Calculated properties

Formula & Space group & Case & Functional & Remark & Result \\
\hline
HfPtSi & Pnma, orthorhombic & mobile holes (h⁺) & HSE06+SOC & - & S (600 K, doping 1e+18 cm⁻³) -13 μV K⁻¹; S (600 K, doping 1e+19 cm⁻³) -10 μV K⁻¹; S (600 K, doping 1e+20 cm⁻³) 12 μV K⁻¹; S (600 K, doping 1e+21 cm⁻³) 71 μV K⁻¹ \\
AlGaO$_4$Zn & Imma, orthorhombic & CB electrons & r2SCAN+SOC & - & S (600 K, doping 1e+18 cm⁻³) -435 μV K⁻¹; S (600 K, doping 1e+19 cm⁻³) -242 μV K⁻¹; S (600 K, doping 1e+20 cm⁻³) -87 μV K⁻¹ \\
CdSe & P6$_3$mc, hexagonal & mobile holes (h⁺) & HSE06+SOC & - & S (600 K, doping 1e+18 cm⁻³) 595 μV K⁻¹; S (600 K, doping 1e+19 cm⁻³) 397 μV K⁻¹; S (600 K, doping 1e+20 cm⁻³) 205 μV K⁻¹; S (600 K, doping 1e+21 cm⁻³) 68 μV K⁻¹ \\
Ba$_2$HfS$_2$Te$_2$ & I4/mmm, tetragonal & mobile holes (h⁺) & HSE06+SOC & - & S (600 K, doping 1e+18 cm⁻³) 460 μV K⁻¹; S (600 K, doping 1e+19 cm⁻³) 306 μV K⁻¹; S (600 K, doping 1e+20 cm⁻³) 146 μV K⁻¹; S (600 K, doping 1e+21 cm⁻³) 57 μV K⁻¹ \\
I$_3$PbTl & Cmcm, orthorhombic & mobile holes (h⁺) & r2SCAN+SOC & - & S (600 K, doping 1e+18 cm⁻³) 653 μV K⁻¹; S (600 K, doping 1e+19 cm⁻³) 456 μV K⁻¹; S (600 K, doping 1e+20 cm⁻³) 265 μV K⁻¹; S (600 K, doping 1e+21 cm⁻³) 97 μV K⁻¹ \\
Mg2B24C & P-4n2 & electrons & r2SCAN+SOC & - & S (600 K, doping 1e+18 cm⁻³) -556 μV K⁻¹; S (600 K, doping 1e+19 cm⁻³) -360 μV K⁻¹; S (600 K, doping 1e+20 cm⁻³) -181 μV K⁻¹; S (600 K, doping 1e+21 cm⁻³) -74 μV K⁻¹ \\
ErS$_2$ & P4/nmm, tetragonal & CB electrons & r2SCAN+SOC & The undoped crystal's own electrons and holes change the coefficient by 10 μV/K or more up to 10²¹ per cm³ at 300 K, up to 10²¹ at 600 K and up to 10²¹ at 900 K, and the second set's often at heavier doping and lower temperature too. Those values, of which some even have their sign reversed, hang on the overlap, and on giving electrons and holes the same relaxation time. r2SCAN can close a real gap & S (600 K, doping 1e+18 cm⁻³) 1 μV K⁻¹; S (600 K, doping 1e+19 cm⁻³) 1 μV K⁻¹; S (600 K, doping 1e+20 cm⁻³) 1 μV K⁻¹; S (600 K, doping 1e+21 cm⁻³) 1 μV K⁻¹ \\
As$_7$In$_8$P & F$\bar{4}$3m, cubic & mobile holes (h⁺) & r2SCAN+SOC & The undoped crystal's own electrons and holes change the coefficient by 10 μV/K or more up to 10¹⁸ per cm³ at 300 K, up to 10¹⁹ at 600 K and up to 10¹⁹ at 900 K, and the second set's often at heavier doping and lower temperature too. Those values, of which some even have their sign reversed, hang on the gap, and on giving electrons and holes the same relaxation time. r2SCAN usually makes a gap too narrow. HSE06 gives these bands a gap of 0.47 eV & S (600 K, doping 1e+18 cm⁻³) -48 μV K⁻¹; S (600 K, doping 1e+19 cm⁻³) 310 μV K⁻¹; S (600 K, doping 1e+20 cm⁻³) 189 μV K⁻¹; S (600 K, doping 1e+21 cm⁻³) 77 μV K⁻¹ \\
P$_2$SrZn$_2$ & P$\bar{3}$m1, trigonal & mobile holes (h⁺) & HSE06+SOC & - & S (600 K, doping 1e+18 cm⁻³) 554 μV K⁻¹; S (600 K, doping 1e+19 cm⁻³) 358 μV K⁻¹; S (600 K, doping 1e+20 cm⁻³) 181 μV K⁻¹; S (600 K, doping 1e+21 cm⁻³) 65 μV K⁻¹ \\
BeO & P4$_2$/mnm, tetragonal & mobile holes (h⁺) & HSE06+SOC & - & S (600 K, doping 1e+18 cm⁻³) 740 μV K⁻¹; S (600 K, doping 1e+19 cm⁻³) 542 μV K⁻¹; S (600 K, doping 1e+20 cm⁻³) 346 μV K⁻¹; S (600 K, doping 1e+21 cm⁻³) 163 μV K⁻¹ \\
6-MnP$_4$ & - & mobile holes (h⁺) & r2SCAN+SOC & The undoped crystal's own electrons and holes change the coefficient by 10 μV/K or more up to 10¹⁸ per cm³ at 600 K and up to 10¹⁹ at 900 K, and the second set's often at heavier doping and lower temperature too. Those values hang on the gap, and on giving electrons and holes the same relaxation time. r2SCAN usually makes a gap too narrow. HSE06 gives these bands a gap of 1.61 eV & S (600 K, doping 1e+18 cm⁻³) 519 μV K⁻¹; S (600 K, doping 1e+19 cm⁻³) 484 μV K⁻¹; S (600 K, doping 1e+20 cm⁻³) 297 μV K⁻¹; S (600 K, doping 1e+21 cm⁻³) 153 μV K⁻¹ \\
Ba$_2$O$_7$V$_2$ & P$\bar{1}$, triclinic & mobile holes (h⁺) & r2SCAN+SOC & The holes are so heavy that they may hop rather than move in bands, which the calculation assumes & S (600 K, doping 1e+18 cm⁻³) 783 μV K⁻¹; S (600 K, doping 1e+19 cm⁻³) 585 μV K⁻¹; S (600 K, doping 1e+20 cm⁻³) 386 μV K⁻¹; S (600 K, doping 1e+21 cm⁻³) 188 μV K⁻¹ \\
KPO3NH3 & P21/c & electrons & r2SCAN+SOC & - & S (600 K, doping 1e+18 cm⁻³) -509 μV K⁻¹; S (600 K, doping 1e+19 cm⁻³) -313 μV K⁻¹; S (600 K, doping 1e+20 cm⁻³) -136 μV K⁻¹ \\
wurtzstannite CdCu$_2$GeS$_4$ & - & mobile holes (h⁺) & HSE06+SOC & - & S (600 K, doping 1e+18 cm⁻³) 650 μV K⁻¹; S (600 K, doping 1e+19 cm⁻³) 453 μV K⁻¹; S (600 K, doping 1e+20 cm⁻³) 267 μV K⁻¹; S (600 K, doping 1e+21 cm⁻³) 118 μV K⁻¹ \\
BaMg2P2 & P-3m1 & holes & HSE06+SOC & - & S (600 K, doping 1e+18 cm⁻³) 661 μV K⁻¹; S (600 K, doping 1e+19 cm⁻³) 463 μV K⁻¹; S (600 K, doping 1e+20 cm⁻³) 272 μV K⁻¹; S (600 K, doping 1e+21 cm⁻³) 115 μV K⁻¹ \\
BiCl$_4$Ga & C2/c, monoclinic & mobile holes (h⁺) & r2SCAN+SOC & - & S (600 K, doping 1e+18 cm⁻³) 747 μV K⁻¹; S (600 K, doping 1e+19 cm⁻³) 549 μV K⁻¹; S (600 K, doping 1e+20 cm⁻³) 351 μV K⁻¹; S (600 K, doping 1e+21 cm⁻³) 158 μV K⁻¹ \\
Heusler Ag$_2$InLi & - & CB electrons & r2SCAN+SOC & The undoped crystal's own electrons and holes change the coefficient by 10 μV/K or more up to 10²¹ per cm³ at 300 K, up to 10²¹ at 600 K and up to 10²¹ at 900 K, and the second set's often at heavier doping and lower temperature too. Those values, of which some even have their sign reversed, hang on the overlap, and on giving electrons and holes the same relaxation time. r2SCAN can close a real gap & S (600 K, doping 1e+18 cm⁻³) 0 μV K⁻¹; S (600 K, doping 1e+19 cm⁻³) 0 μV K⁻¹; S (600 K, doping 1e+20 cm⁻³) 0 μV K⁻¹; S (600 K, doping 1e+21 cm⁻³) 1 μV K⁻¹ \\
B$_2$BiO$_6$Sc & R$\bar{3}$, rhombohedral & CB electrons & HSE06+SOC & - & S (600 K, doping 1e+18 cm⁻³) -747 μV K⁻¹; S (600 K, doping 1e+19 cm⁻³) -549 μV K⁻¹; S (600 K, doping 1e+20 cm⁻³) -352 μV K⁻¹; S (600 K, doping 1e+21 cm⁻³) -166 μV K⁻¹ \\
AuLuSi & P$\bar{6}$m2, hexagonal & mobile holes (h⁺) & HSE06+SOC & - & S (600 K, doping 1e+18 cm⁻³) -15 μV K⁻¹; S (600 K, doping 1e+19 cm⁻³) -15 μV K⁻¹; S (600 K, doping 1e+20 cm⁻³) -12 μV K⁻¹; S (600 K, doping 1e+21 cm⁻³) 6 μV K⁻¹ \\
GaTe & R$\bar{3}$m, rhombohedral & CB electrons & HSE06+SOC & - & S (600 K, doping 1e+18 cm⁻³) -508 μV K⁻¹; S (600 K, doping 1e+19 cm⁻³) -313 μV K⁻¹; S (600 K, doping 1e+20 cm⁻³) -136 μV K⁻¹ \\
CoPSe & P21/c & electrons & r2SCAN+SOC & The undoped crystal's own electrons and holes change the coefficient by 10 μV/K or more up to 10¹⁸ per cm³ at 300 K, up to 10¹⁹ at 600 K and up to 10²⁰ at 900 K, and the second set's often at heavier doping and lower temperature too. Those values, of which some even have their sign reversed, hang on the gap, and on giving electrons and holes the same relaxation time. r2SCAN usually makes a gap too narrow. HSE06 gives these bands a gap of 0.92 eV & S (600 K, doping 1e+18 cm⁻³) 114 μV K⁻¹; S (600 K, doping 1e+19 cm⁻³) -127 μV K⁻¹; S (600 K, doping 1e+20 cm⁻³) -281 μV K⁻¹; S (600 K, doping 1e+21 cm⁻³) -131 μV K⁻¹ \\
InAl2As3 & Cc & holes & HSE06+SOC & - & S (600 K, doping 1e+18 cm⁻³) 591 μV K⁻¹; S (600 K, doping 1e+19 cm⁻³) 394 μV K⁻¹; S (600 K, doping 1e+20 cm⁻³) 211 μV K⁻¹; S (600 K, doping 1e+21 cm⁻³) 87 μV K⁻¹ \\
As$_2$F$_{12}$Mg & P$\bar{1}$, triclinic & CB electrons & HSE06+SOC & - & S (600 K, doping 1e+18 cm⁻³) -567 μV K⁻¹; S (600 K, doping 1e+19 cm⁻³) -370 μV K⁻¹; S (600 K, doping 1e+20 cm⁻³) -183 μV K⁻¹; S (600 K, doping 1e+21 cm⁻³) -50 μV K⁻¹ \\
Ag$_9$BS$_6$ & P1, triclinic & mobile holes (h⁺) & r2SCAN+SOC & The undoped crystal's own electrons and holes change the coefficient by 10 μV/K or more up to 10¹⁸ per cm³ at 600 K and up to 10¹⁹ at 900 K, and the second set's often at heavier doping and lower temperature too. Those values, of which some even have their sign reversed, hang on the gap, and on giving electrons and holes the same relaxation time. r2SCAN usually makes a gap too narrow. HSE06 gives these bands a gap of 1.17 eV & S (600 K, doping 1e+18 cm⁻³) 547 μV K⁻¹; S (600 K, doping 1e+19 cm⁻³) 523 μV K⁻¹; S (600 K, doping 1e+20 cm⁻³) 330 μV K⁻¹; S (600 K, doping 1e+21 cm⁻³) 149 μV K⁻¹ \\